Simulation summary

the gas-phase protolysis TiCl4 + N2H4 → Ti(NH2NH)Cl3 + HCl by transition-state theory with Eckart tunneling on PW6B95-D3(BJ)//ωB97X-D3(BJ) (remark: the same calculation in ωB97M-V missed its lab check on rates) -> log10 of the rate constant in cm³ molecule⁻¹ s⁻¹ (100 °C, high-pressure limit) -16.4, log10 of the rate constant in cm³ molecule⁻¹ s⁻¹ (200 °C, high-pressure limit) -15.9, log10 of the rate constant in cm³ molecule⁻¹ s⁻¹ (300 °C, high-pressure limit) -15.6, log10 of the rate constant in cm³ molecule⁻¹ s⁻¹ (400 °C, high-pressure limit) -15.3
gas-phase oxidative addition RhCp(CO) + CH3OH → RhH(CH3O)Cp(CO) by transition-state theory with Eckart tunneling on r2SCAN-D4//ωB97X-D3(BJ) (remark: the same calculation in ωB97M-V missed its lab check on rates; may be far slower at low pressure) -> log10 of the rate constant in cm³ molecule⁻¹ s⁻¹ (100 °C, high-pressure limit) -11.7, log10 of the rate constant in cm³ molecule⁻¹ s⁻¹ (200 °C, high-pressure limit) -12.4, log10 of the rate constant in cm³ molecule⁻¹ s⁻¹ (300 °C, high-pressure limit) -12.8, log10 of the rate constant in cm³ molecule⁻¹ s⁻¹ (400 °C, high-pressure limit) -13.0
gas-phase reaction Ru(cymene) + Si(NH2)4 → RuH(NHSi(NH2)3)(cymene), second reactant: a molecular model of an amino group; surface modeled: silicon nitride; cymene: p-cymene by transition-state theory with Eckart tunneling on r2SCAN-D4//ωB97X-D3(BJ) (ωB97X-V for some structures) (remark: not checked against measurements; another of the model's groups binds in the highest saddle, which may lie too low; needs a change of spin, so may be far slower; overstated, as the saddle lies below the reactants) -> log10 of the rate constant in cm³ molecule⁻¹ s⁻¹ (100 °C, singlet path, high-pressure limit) -9.6, log10 of the rate constant in cm³ molecule⁻¹ s⁻¹ (200 °C, singlet path, high-pressure limit) -9.5, log10 of the rate constant in cm³ molecule⁻¹ s⁻¹ (300 °C, singlet path, high-pressure limit) -9.5, log10 of the rate constant in cm³ molecule⁻¹ s⁻¹ (400 °C, singlet path, high-pressure limit) -9.5
Ti(CH3)Cl3 + SiH4 → Ti(SiH3)Cl3 + CH4 (silylation, gas phase) by transition-state theory with Eckart tunneling on PBE0-D3(BJ)//ωB97X-D3(BJ) (remark: not checked against measurements) -> log10 of the rate constant in cm³ molecule⁻¹ s⁻¹ (100 °C, high-pressure limit) -27.3, log10 of the rate constant in cm³ molecule⁻¹ s⁻¹ (200 °C, high-pressure limit) -24.3, log10 of the rate constant in cm³ molecule⁻¹ s⁻¹ (300 °C, high-pressure limit) -22.3, log10 of the rate constant in cm³ molecule⁻¹ s⁻¹ (400 °C, high-pressure limit) -20.9
gas-phase reaction Mo(cyclo[CH2CHCHCHCHCHCH])(CO)2 + C6H5OH → MoH(cyclo[CH2CHCHCHCHCHCH])(OC6H5)(CO)2, second reactant: a molecular model of a phenolic hydroxyl; surface modeled: an oxidised carbon mask, or a resist by transition-state theory with Eckart tunneling on r2SCAN-D4//ωB97X-D3(BJ) (remark: not checked against measurements) -> log10 of the rate constant in cm³ molecule⁻¹ s⁻¹ (100 °C, high-pressure limit) -13.5, log10 of the rate constant in cm³ molecule⁻¹ s⁻¹ (200 °C, high-pressure limit) -14.0, log10 of the rate constant in cm³ molecule⁻¹ s⁻¹ (300 °C, high-pressure limit) -14.4, log10 of the rate constant in cm³ molecule⁻¹ s⁻¹ (400 °C, high-pressure limit) -14.6
Ir(acac)(cod) + SiH4 → IrH(SiH3)(acac)(cod) (oxidative addition, gas phase), acac: acetylacetonate, cod: 1,5-cyclooctadiene by transition-state theory with Eckart tunneling on PW6B95-D3(BJ)//ωB97X-D3(BJ) (remark: the same calculation in ωB97M-V missed its lab check on rates; may be far slower at low pressure) -> log10 of the rate constant in cm³ molecule⁻¹ s⁻¹ (100 °C, high-pressure limit) -18.0, log10 of the rate constant in cm³ molecule⁻¹ s⁻¹ (200 °C, high-pressure limit) -17.1, log10 of the rate constant in cm³ molecule⁻¹ s⁻¹ (300 °C, high-pressure limit) -16.5, log10 of the rate constant in cm³ molecule⁻¹ s⁻¹ (400 °C, high-pressure limit) -16.0
gas-phase reaction Hf(CH3O)(MeCp)2(CH3) + SiH3NHSiH3 → Hf(N(SiH3)2)(CH3O)(MeCp)(CH3) + MeCpH, second reactant: a molecular model of an imide bridge; surface modeled: silicon nitride; MeCpH: 1-methylcyclopentadiene by transition-state theory with Eckart tunneling on PBE0-D3(BJ)//ωB97X-D3(BJ) (remark: not checked against measurements) -> log10 of the rate constant in cm³ molecule⁻¹ s⁻¹ (100 °C, high-pressure limit) -30.7, log10 of the rate constant in cm³ molecule⁻¹ s⁻¹ (200 °C, high-pressure limit) -27.8, log10 of the rate constant in cm³ molecule⁻¹ s⁻¹ (300 °C, high-pressure limit) -25.8, log10 of the rate constant in cm³ molecule⁻¹ s⁻¹ (400 °C, high-pressure limit) -24.4
homogeneous gas reaction in which Fe(CO)4 oxidatively adds H2 to afford FeH2(CO)4 by transition-state theory with Eckart tunneling on CCSD(T)//ωB97X-D3(BJ) (remark: the same calculation in ωB97M-V missed its lab check on rates; in ωB97M-V at 300 °C it's limited by collisions, so only an upper bound; needs a change of spin, so may be far slower; overstated, as the saddle lies below the reactants; may be far slower at low pressure; its basis overbinds saddles with such heavy atoms, so the barrier is probably too low) -> log10 of the rate constant in cm³ molecule⁻¹ s⁻¹ (100 °C, singlet path, high-pressure limit) -8.8, log10 of the rate constant in cm³ molecule⁻¹ s⁻¹ (200 °C, singlet path, high-pressure limit) -8.8, log10 of the rate constant in cm³ molecule⁻¹ s⁻¹ (300 °C, singlet path, high-pressure limit) -8.7, log10 of the rate constant in cm³ molecule⁻¹ s⁻¹ (400 °C, singlet path, high-pressure limit) -8.7
the gas-phase addition MoOF4 + HI → Mo(OH)F4I by transition-state theory with Eckart tunneling on ωB97M-V//ωB97X-D3(BJ) (remark: not checked against measurements; may be far slower at low pressure) -> log10 of the rate constant in cm³ molecule⁻¹ s⁻¹ (100 °C, high-pressure limit) -30.8, log10 of the rate constant in cm³ molecule⁻¹ s⁻¹ (200 °C, high-pressure limit) -27.1, log10 of the rate constant in cm³ molecule⁻¹ s⁻¹ (300 °C, high-pressure limit) -24.7, log10 of the rate constant in cm³ molecule⁻¹ s⁻¹ (400 °C, high-pressure limit) -22.9
reaction of RuOF4 with HCl to form RuOClF3 and HF in the gas phase by transition-state theory with Eckart tunneling on PW6B95-D3(BJ)//ωB97X-D3(BJ) (remark: the same calculation in ωB97M-V missed its lab check on rates; part of the path wasn't followed, so the barrier may be higher) -> log10 of the rate constant in cm³ molecule⁻¹ s⁻¹ (100 °C, high-pressure limit) -19.0, log10 of the rate constant in cm³ molecule⁻¹ s⁻¹ (200 °C, high-pressure limit) -17.7, log10 of the rate constant in cm³ molecule⁻¹ s⁻¹ (300 °C, high-pressure limit) -16.8, log10 of the rate constant in cm³ molecule⁻¹ s⁻¹ (400 °C, high-pressure limit) -16.2
homogeneous gas reaction in which Ru(CH2CHCHCH2)(CO)2 oxidatively adds Si2H6 to afford Ru(CH2CHCHCH2)(SiH3)2(CO)2 by transition-state theory with Eckart tunneling on PBE0-D3(BJ)//ωB97X-D3(BJ) (remark: the same calculation in ωB97M-V missed its lab check on rates; overstated, as the saddle lies below the reactants; may be far slower at low pressure) -> log10 of the rate constant in cm³ molecule⁻¹ s⁻¹ (100 °C, high-pressure limit) -11.6, log10 of the rate constant in cm³ molecule⁻¹ s⁻¹ (200 °C, high-pressure limit) -12.4, log10 of the rate constant in cm³ molecule⁻¹ s⁻¹ (300 °C, high-pressure limit) -12.9, log10 of the rate constant in cm³ molecule⁻¹ s⁻¹ (400 °C, high-pressure limit) -13.2
gas-phase reaction Si(CH3)3(NHSi(CH3)3) + Si(OH)(CH3)(OSiH3)2 → Si(CH3)(OSiH3)2(OSi(CH3)3) + Si(CH3)3(NH2), second reactant: a molecular model of a silanol beside a methyl; surface modeled: a low-k organosilicate by transition-state theory with Eckart tunneling on r2SCAN-D4//ωB97X-D3(BJ) (remark: not checked against measurements) -> log10 of the rate constant in cm³ molecule⁻¹ s⁻¹ (100 °C, high-pressure limit) -26.8, log10 of the rate constant in cm³ molecule⁻¹ s⁻¹ (200 °C, high-pressure limit) -25.1, log10 of the rate constant in cm³ molecule⁻¹ s⁻¹ (300 °C, high-pressure limit) -23.9, log10 of the rate constant in cm³ molecule⁻¹ s⁻¹ (400 °C, high-pressure limit) -23.1
bimolecular gas-phase exchange Rh(CH2CHCH2)3 + SiCl4 → Rh(CH2CHCH2)2Cl + SiCl3CH2CHCH2 by transition-state theory with Eckart tunneling on r2SCAN-D4//ωB97X-D3(BJ) (remark: not checked against measurements; part of the path wasn't followed, so the barrier may be higher) -> log10 of the rate constant in cm³ molecule⁻¹ s⁻¹ (100 °C, high-pressure limit) -30.4, log10 of the rate constant in cm³ molecule⁻¹ s⁻¹ (200 °C, high-pressure limit) -27.3, log10 of the rate constant in cm³ molecule⁻¹ s⁻¹ (300 °C, high-pressure limit) -25.2, log10 of the rate constant in cm³ molecule⁻¹ s⁻¹ (400 °C, high-pressure limit) -23.7
gas-phase reaction RuCp2 + Si(OH)(NH2)3 → Ru(OSi(NH2)3)Cp + CpH, second reactant: a molecular model of a silanol on nitride; surface modeled: silicon nitride by transition-state theory with Eckart tunneling on PBE0-D3(BJ)//ωB97X-D3(BJ) (remark: not checked against measurements; another of the model's groups binds in the highest saddle, which may lie too low; part of the path wasn't followed, so the barrier may be higher) -> log10 of the rate constant in cm³ molecule⁻¹ s⁻¹ (100 °C, high-pressure limit) -38.2, log10 of the rate constant in cm³ molecule⁻¹ s⁻¹ (200 °C, high-pressure limit) -33.4, log10 of the rate constant in cm³ molecule⁻¹ s⁻¹ (300 °C, high-pressure limit) -30.2, log10 of the rate constant in cm³ molecule⁻¹ s⁻¹ (400 °C, high-pressure limit) -28.0
gas-phase reaction Hf(CH3)2Cp2 + Si(OH)(NH2)3 → Hf(OSi(NH2)3)(CH3)2Cp + CpH, second reactant: a molecular model of a silanol on nitride; surface modeled: silicon nitride by transition-state theory with Eckart tunneling on r2SCAN-D4//ωB97X-D3(BJ) (remark: not checked against measurements; part of the path wasn't followed, so the barrier may be higher) -> log10 of the rate constant in cm³ molecule⁻¹ s⁻¹ (100 °C, high-pressure limit) -22.6, log10 of the rate constant in cm³ molecule⁻¹ s⁻¹ (200 °C, high-pressure limit) -21.4, log10 of the rate constant in cm³ molecule⁻¹ s⁻¹ (300 °C, high-pressure limit) -20.6, log10 of the rate constant in cm³ molecule⁻¹ s⁻¹ (400 °C, high-pressure limit) -20.0
reaction of B(CH3)3 with HCl to form BCl(CH3)2 and CH4 in the gas phase by transition-state theory with Eckart tunneling on CCSD(T)//ωB97X-D3(BJ) (remark: the same calculation in ωB97M-V missed its lab check on rates) -> log10 of the rate constant in cm³ molecule⁻¹ s⁻¹ (100 °C, high-pressure limit) -25.3, log10 of the rate constant in cm³ molecule⁻¹ s⁻¹ (200 °C, high-pressure limit) -22.8, log10 of the rate constant in cm³ molecule⁻¹ s⁻¹ (300 °C, high-pressure limit) -21.1, log10 of the rate constant in cm³ molecule⁻¹ s⁻¹ (400 °C, high-pressure limit) -19.8
bimolecular gas-phase exchange MoF6 + SiCl4 → MoClF5 + SiCl3F by transition-state theory with Eckart tunneling on PBE0-D3(BJ)//ωB97X-D3(BJ) (remark: not checked against measurements) -> log10 of the rate constant in cm³ molecule⁻¹ s⁻¹ (100 °C, high-pressure limit) -32.0, log10 of the rate constant in cm³ molecule⁻¹ s⁻¹ (200 °C, high-pressure limit) -28.4, log10 of the rate constant in cm³ molecule⁻¹ s⁻¹ (300 °C, high-pressure limit) -25.9, log10 of the rate constant in cm³ molecule⁻¹ s⁻¹ (400 °C, high-pressure limit) -24.2
bimolecular gas-phase exchange TiF4 + Zn(C2H5)2 → Ti(C2H5)F3 + Zn(C2H5)F by transition-state theory with Eckart tunneling on r2SCAN-D4//ωB97X-D3(BJ) (remark: not checked against measurements) -> log10 of the rate constant in cm³ molecule⁻¹ s⁻¹ (100 °C, high-pressure limit) -18.1, log10 of the rate constant in cm³ molecule⁻¹ s⁻¹ (200 °C, high-pressure limit) -16.5, log10 of the rate constant in cm³ molecule⁻¹ s⁻¹ (300 °C, high-pressure limit) -16.1, log10 of the rate constant in cm³ molecule⁻¹ s⁻¹ (400 °C, high-pressure limit) -15.9
reaction of Al(CH3)3 with H2O2 to form Al(CH3)2(OOH) and CH4 in the gas phase by transition-state theory with Eckart tunneling on PW6B95-D3(BJ)//ωB97X-D3(BJ) (remark: the same calculation in ωB97M-V missed its lab check on rates; overstated, as the saddle lies below the reactants) -> log10 of the rate constant in cm³ molecule⁻¹ s⁻¹ (100 °C, high-pressure limit) -13.4, log10 of the rate constant in cm³ molecule⁻¹ s⁻¹ (200 °C, high-pressure limit) -13.4, log10 of the rate constant in cm³ molecule⁻¹ s⁻¹ (300 °C, high-pressure limit) -13.4, log10 of the rate constant in cm³ molecule⁻¹ s⁻¹ (400 °C, high-pressure limit) -13.4
gas-phase reaction Mo(N(CH3)2)4 + cyclo[CH2SiH2CH2SiH2] → Mo(CH2SiH2CH2SiH2N(CH3)2)(N(CH3)2)3, second reactant: a molecular model of a carbosilane ring of two Si; surface modeled: a low-k organosilicate by transition-state theory with Eckart tunneling on PW6B95-D3(BJ)//ωB97X-D3(BJ) (remark: not checked against measurements; another of the model's groups binds in the highest saddle, which may lie too low) -> log10 of the rate constant in cm³ molecule⁻¹ s⁻¹ (100 °C, high-pressure limit) -23.0, log10 of the rate constant in cm³ molecule⁻¹ s⁻¹ (200 °C, high-pressure limit) -21.6, log10 of the rate constant in cm³ molecule⁻¹ s⁻¹ (300 °C, high-pressure limit) -20.7, log10 of the rate constant in cm³ molecule⁻¹ s⁻¹ (400 °C, high-pressure limit) -19.9
gas-phase reaction Al(CH3CH(CH3)O)(CH3)2 + SiH(NH2)3 → AlH(CH3CH(CH3)O)(CH3) + Si(CH3)(NH2)3, second reactant: a molecular model of a hydride on nitride; surface modeled: silicon nitride by transition-state theory with Eckart tunneling on PW6B95-D3(BJ)//ωB97X-D3(BJ) (remark: not checked against measurements; the pair has a much lower bound form, so the molecule may stay on the site instead; another of the model's groups binds in the highest saddle, which may lie too low) -> log10 of the rate constant in cm³ molecule⁻¹ s⁻¹ (100 °C, high-pressure limit) -22.5, log10 of the rate constant in cm³ molecule⁻¹ s⁻¹ (200 °C, high-pressure limit) -21.5, log10 of the rate constant in cm³ molecule⁻¹ s⁻¹ (300 °C, high-pressure limit) -20.9, log10 of the rate constant in cm³ molecule⁻¹ s⁻¹ (400 °C, high-pressure limit) -20.4
gas-phase ligand exchange Rh(hfac)(CO)2 + AlH3 → RhH(CO)2 + AlH2(hfac), hfac: hexafluoroacetylacetonate by transition-state theory with Eckart tunneling on r2SCAN-D4//ωB97X-D3(BJ) (remark: not checked against measurements; in ωB97M-V at 300 °C it's limited by collisions, so only an upper bound; overstated, as the saddle lies below the reactants; the pair may be trapped as a complex) -> log10 of the rate constant in cm³ molecule⁻¹ s⁻¹ (100 °C, high-pressure limit) -9.4, log10 of the rate constant in cm³ molecule⁻¹ s⁻¹ (200 °C, high-pressure limit) -9.3, log10 of the rate constant in cm³ molecule⁻¹ s⁻¹ (300 °C, high-pressure limit) -9.3, log10 of the rate constant in cm³ molecule⁻¹ s⁻¹ (400 °C, high-pressure limit) -9.2
gas-phase abstraction Mo((CH3)3CN)2(N(CH3)2)2 + H → Mo(CH3C(CH2)(CH3)N)((CH3)3CN)(N(CH3)2)2 + H2 by transition-state theory with Eckart tunneling on PBE0-D3(BJ)//ωB97X-D3(BJ) (remark: not checked against measurements) -> log10 of the rate constant in cm³ molecule⁻¹ s⁻¹ (100 °C, high-pressure limit) -14.3, log10 of the rate constant in cm³ molecule⁻¹ s⁻¹ (200 °C, high-pressure limit) -13.5, log10 of the rate constant in cm³ molecule⁻¹ s⁻¹ (300 °C, high-pressure limit) -12.9, log10 of the rate constant in cm³ molecule⁻¹ s⁻¹ (400 °C, high-pressure limit) -12.5
gas-phase addition reaction of MoO2F2 with H2O giving MoO(OH)2F2 by transition-state theory with Eckart tunneling on r2SCAN-D4//ωB97X-D3(BJ) (remark: not checked against measurements; may be far slower at low pressure) -> log10 of the rate constant in cm³ molecule⁻¹ s⁻¹ (100 °C, high-pressure limit) -18.9, log10 of the rate constant in cm³ molecule⁻¹ s⁻¹ (200 °C, high-pressure limit) -17.9, log10 of the rate constant in cm³ molecule⁻¹ s⁻¹ (300 °C, high-pressure limit) -17.2, log10 of the rate constant in cm³ molecule⁻¹ s⁻¹ (400 °C, high-pressure limit) -16.6
the gas-phase reaction MoO2Br2 + SiH(OSiH3)3 → MoH(O)(OSi(OSiH3)3)Br2, second reactant: a molecular model of a hydride; surface modeled: silica by transition-state theory with Eckart tunneling on ωB97M-V//ωB97X-D3(BJ) (remark: not checked against measurements) -> log10 of the rate constant in cm³ molecule⁻¹ s⁻¹ (100 °C, high-pressure limit) -26.2, log10 of the rate constant in cm³ molecule⁻¹ s⁻¹ (200 °C, high-pressure limit) -24.1, log10 of the rate constant in cm³ molecule⁻¹ s⁻¹ (300 °C, high-pressure limit) -22.8, log10 of the rate constant in cm³ molecule⁻¹ s⁻¹ (400 °C, high-pressure limit) -21.8
gas-phase reaction MoO2Br2 + Si(OOH)(OSiH3)3 → MoO2(OOSi(OSiH3)3)Br + HBr, second reactant: a molecular model of a hydroperoxide; surface modeled: silica by transition-state theory with Eckart tunneling on PBE0-D3(BJ)//ωB97X-D3(BJ) (remark: not checked against measurements; another of the model's groups binds in the highest saddle, which may lie too low) -> log10 of the rate constant in cm³ molecule⁻¹ s⁻¹ (100 °C, high-pressure limit) -20.6, log10 of the rate constant in cm³ molecule⁻¹ s⁻¹ (200 °C, high-pressure limit) -19.8, log10 of the rate constant in cm³ molecule⁻¹ s⁻¹ (300 °C, high-pressure limit) -19.3, log10 of the rate constant in cm³ molecule⁻¹ s⁻¹ (400 °C, high-pressure limit) -18.9
the gas-phase reaction MoCl5 + Si(OH)(NH2)3 → Mo(OSi(NH2)3)Cl4 + HCl, second reactant: a molecular model of a silanol on nitride; surface modeled: silicon nitride by transition-state theory with Eckart tunneling on ωB97M-V//ωB97X-D3(BJ) (remark: not checked against measurements; overstated, as the saddle lies below the reactants) -> log10 of the rate constant in cm³ molecule⁻¹ s⁻¹ (100 °C, high-pressure limit) -14.2, log10 of the rate constant in cm³ molecule⁻¹ s⁻¹ (200 °C, high-pressure limit) -14.5, log10 of the rate constant in cm³ molecule⁻¹ s⁻¹ (300 °C, high-pressure limit) -14.7, log10 of the rate constant in cm³ molecule⁻¹ s⁻¹ (400 °C, high-pressure limit) -14.8
gas-phase abstraction reaction of Ga(CH3)3 with OH to give Ga(CH2)(CH3)2 and H2O by transition-state theory with Eckart tunneling on r2SCAN-D4//ωB97X-D3(BJ) (remark: in ωB97M-V at 300 °C it's limited by collisions, so only an upper bound; overstated, as the saddle lies below the reactants) -> log10 of the rate constant in cm³ molecule⁻¹ s⁻¹ (100 °C, high-pressure limit) -9.2, log10 of the rate constant in cm³ molecule⁻¹ s⁻¹ (200 °C, high-pressure limit) -9.2, log10 of the rate constant in cm³ molecule⁻¹ s⁻¹ (300 °C, high-pressure limit) -9.1, log10 of the rate constant in cm³ molecule⁻¹ s⁻¹ (400 °C, high-pressure limit) -9.1
gas-phase abstraction reaction of NbI5 with CH3 to give NbI4 and CH3I by transition-state theory with Eckart tunneling on PW6B95-D3(BJ)//ωB97X-D3(BJ) (remark: not checked against measurements; overstated, as the saddle lies below the reactants) -> log10 of the rate constant in cm³ molecule⁻¹ s⁻¹ (100 °C, high-pressure limit) -11.2, log10 of the rate constant in cm³ molecule⁻¹ s⁻¹ (200 °C, high-pressure limit) -11.3, log10 of the rate constant in cm³ molecule⁻¹ s⁻¹ (300 °C, high-pressure limit) -11.4, log10 of the rate constant in cm³ molecule⁻¹ s⁻¹ (400 °C, high-pressure limit) -11.4
gas-phase abstraction reaction of SiH2Cl2 with NH2 to give SiHCl2 and NH3 by transition-state theory with Eckart tunneling on ωB97M-V//ωB97X-D3(BJ) -> log10 of the rate constant in cm³ molecule⁻¹ s⁻¹ (100 °C, high-pressure limit) -14.8, log10 of the rate constant in cm³ molecule⁻¹ s⁻¹ (200 °C, high-pressure limit) -14.4, log10 of the rate constant in cm³ molecule⁻¹ s⁻¹ (300 °C, high-pressure limit) -14.0, log10 of the rate constant in cm³ molecule⁻¹ s⁻¹ (400 °C, high-pressure limit) -13.8
VOCl3 + SiH2 → VO(SiH2Cl)Cl2 (insertion, gas phase) by transition-state theory with Eckart tunneling on PW6B95-D3(BJ)//ωB97X-D3(BJ) (remark: the same calculation in ωB97M-V missed its lab check on rates; overstated, as the saddle lies below the reactants; may be far slower at low pressure) -> log10 of the rate constant in cm³ molecule⁻¹ s⁻¹ (100 °C, high-pressure limit) -9.4, log10 of the rate constant in cm³ molecule⁻¹ s⁻¹ (200 °C, high-pressure limit) -9.8, log10 of the rate constant in cm³ molecule⁻¹ s⁻¹ (300 °C, high-pressure limit) -10.3, log10 of the rate constant in cm³ molecule⁻¹ s⁻¹ (400 °C, high-pressure limit) -10.7
the gas-phase addition MoO2F2 + SiH4 → MoO(SiH3)(OH)F2 by transition-state theory with Eckart tunneling on r2SCAN-D4//ωB97X-D3(BJ) (remark: not checked against measurements; may be far slower at low pressure) -> log10 of the rate constant in cm³ molecule⁻¹ s⁻¹ (100 °C, high-pressure limit) -33.8, log10 of the rate constant in cm³ molecule⁻¹ s⁻¹ (200 °C, high-pressure limit) -29.5, log10 of the rate constant in cm³ molecule⁻¹ s⁻¹ (300 °C, high-pressure limit) -26.6, log10 of the rate constant in cm³ molecule⁻¹ s⁻¹ (400 °C, high-pressure limit) -24.5